First-principles data

At the r2SCAN level, Ta2VRu (space group #123) shows a shear modulus of 110 GPa, a Young's modulus of 287 GPa, a Poisson ratio of 0.30, a density of 13.7 g/cm³, a hydrostatic bulk modulus of 241 GPa and a universal anisotropy index of 0.03.
According to r2SCAN, La6RuIr2Pd (space group #146) has a shear modulus of 17.9 GPa, a Young's modulus of 48.1 GPa, a Poisson ratio of 0.34, a density of 7.88 g/cm³, a hydrostatic bulk modulus of 51.3 GPa and a universal anisotropy index of 0.20.
According to r2SCAN, picromerite (K2Mg(SO4)2·6H2O) has a shear modulus of 11.6 GPa, a Young's modulus of 30.3 GPa, a Poisson ratio of 0.31, a density of 2.06 g/cm³, a hydrostatic bulk modulus of 26.9 GPa and a universal anisotropy index of 0.37. Experiment gives it a density of 2.03 g/cm³ (picromerite, 293 K).
According to r2SCAN, CoCr2SeS3 (space group #44) has a shear modulus of 44.2 GPa, a Young's modulus of 114 GPa, a Poisson ratio of 0.28, a density of 4.44 g/cm³, a hydrostatic bulk modulus of 87.7 GPa and a universal anisotropy index of 0.21.
At the r2SCAN level, NaZrS2 (space group R-3m) shows a shear modulus of 41.5 GPa, a Young's modulus of 103 GPa, a Poisson ratio of 0.24, a density of 3.74 g/cm³, a hydrostatic bulk modulus of 64.3 GPa and a universal anisotropy index of 0.65.
At the r2SCAN level, LaCu4Ga (space group F-43m) shows a shear modulus of 32.3 GPa, a Young's modulus of 87.8 GPa, a Poisson ratio of 0.36, a density of 8.13 g/cm³, a hydrostatic bulk modulus of 104 GPa and a universal anisotropy index of 0.38.
At the r2SCAN level, AlAsO4 (space group #109) shows a shear modulus of 152 GPa, a Young's modulus of 375 GPa, a Poisson ratio of 0.23, a density of 5.12 g/cm³, a hydrostatic bulk modulus of 228 GPa and a universal anisotropy index of 1.0. Experimentally, AlAsO4 (alarsite, P3121) has a density of 3.32 g/cm³. Experimentally, AlAsO4 (trigonal, P3121) has a bulk modulus of 36 GPa.
At the r2SCAN+rVV10 level, BaSb2Te4 (space group Cmcm) shows a shear modulus of 16.4 GPa, a Young's modulus of 43.5 GPa, a Poisson ratio of 0.32, a density of 5.99 g/cm³, a hydrostatic bulk modulus of 41.2 GPa and a universal anisotropy index of 1.5.
At the r2SCAN level, Y6BiAs2P3 (space group #12) shows a shear modulus of 54.2 GPa, a Young's modulus of 133 GPa, a Poisson ratio of 0.22, a density of 5.49 g/cm³, a hydrostatic bulk modulus of 80.4 GPa and a universal anisotropy index of 0.50.
At the r2SCAN level, SrCa2Mg9 (space group R-3m) shows a shear modulus of 22.0 GPa, a Young's modulus of 53.6 GPa, a Poisson ratio of 0.22, a density of 1.91 g/cm³, a hydrostatic bulk modulus of 31.7 GPa and a universal anisotropy index of 0.18.
At the r2SCAN level, Mg2O(SO4) (space group #12) shows a shear modulus of 36.2 GPa, a Young's modulus of 91.5 GPa, a Poisson ratio of 0.26, a density of 2.64 g/cm³, a hydrostatic bulk modulus of 51.3 GPa and a universal anisotropy index of 3.4.
According to r2SCAN+rVV10, C18H20N4 (space group P-1) has a shear modulus of 4.6 GPa, a Young's modulus of 12.1 GPa, a Poisson ratio of 0.32, a density of 1.32 g/cm³, a hydrostatic bulk modulus of 9.8 GPa and a universal anisotropy index of 5.8.